{"compound": "CrFe2NiO6", "space_group": "R3", "method": "DFT (r2SCAN)", "volume [Å³/atom]": 9.7}